HfC [P6$_{3}$/mmc] by DFT (PBE) -> average DOS within approximately ±0.4 eV of the Fermi level 0.095 states/eV per atom
KNaSb$_{2}$O$_{6}$ [R3], Na$_\text{K}^{0}$, vs. pure elements, 40 atoms/cell by SevenNet-0 (machine-learned potential) -> formation energy E$_{f}$ 0.12 eV